When Ag6AuGe (Amm2) is calculated with DFT (r2SCAN), the zz component of the Au electric-field-gradient tensor in its principal axis system is -3.45 ×10²¹ V/m², the asymmetry parameter of the electric field gradient at Au is 0.49, the size of the Au NMR quadrupolar coupling C_Q is 45.7 MHz and the Au NQR frequency ν_NQR (highest line) is 23.7 MHz.

We ran DFT (r2SCAN) on the 193Ir Mössbauer spectrum of La3Ir (Pnma) and found that its quadrupole splitting ΔE_Q of Ir is 4.11 mm/s, its zz component of the Ir electric-field-gradient tensor in its principal axis system is 26.6 ×10²¹ V/m² and its asymmetry parameter of the electric field gradient at Ir is 0.10.